Within PBE, monoclinic TiBr₄ in C2/c, no. 15 (ε_biax = -1.2% in the (001) plane) is found to have an electron band mass of 3.57 m_e. Within GLLB-SC, hexagonal Ca₅As₃H in P6₃/mcm, no. 193 is found to have an electron band mass of 1.01 m_e. Within PBE, LiInSeTe in I212121 (-0.75% biaxial strain in the (001) plane) is found to have an electron band mass of 0.21 m_e. Al2TeSe in P-6m2 was studied in rSCAN, where its electron band mass equals 0.56 m_e. orthorhombic Ga₃AlP₄ in Amm2, no. 38 (under 4.5 GPa) was studied in PBEsol (remark: doubtful), where its electron band mass equals 0.41 m_e. Within LDA, 2H delafossite AgInO₂ (ε_biax = -3% in the (0001) plane, all other strains zero) (remark: doubtful: the gap is so narrow that the bands may be inverted) is found to have an electron band mass of 0.29 m_e. GeSi2 in Cm (at 2 GPa) was studied in PBE (remark: doubtful), where its electron band mass equals 0.29 m_e. Within GLLB-SC, monoclinic Ge₄SSe₃ in Pm, no. 6 (+1% [001] uniaxial strain, lateral dimensions fixed) is found to have an electron band mass of 0.28 m_e. MgHfTa2O8 in P2 was studied in PBE, where its electron band mass equals 1.35 m_e. Within PBEsol, orthorhombic MgHgSeTe in Pmm2, no. 25 is found to have an electron band mass of 0.06 m_e. MgO in Fm-3m was studied in LDA, where its electron band mass equals 0.34 m_e. rhombohedral Al₂Se₃ in R3, no. 146 (ε_biax = +0.75% in the (0001) plane) was studied in GLLB-SC, where its electron band mass equals 0.22 m_e. Within AM05, trigonal LaScO₃ in P3m1, no. 156 is found to have an electron band mass of 1.04 m_e. Within LDA, rhombohedral Sc₃InAlN₅ in R3m, no. 160 is found to have an electron band mass of 0.46 m_e. tetragonal MgAg₂SiSe₄ in I4̄, no. 82 was studied in LDA, where its electron band mass equals 0.11 m_e. YScAlN3 in Imm2 (+3.6% uniaxial strain along [001], other dimensions held) was studied in r2SCAN, where its electron band mass equals 0.35 m_e.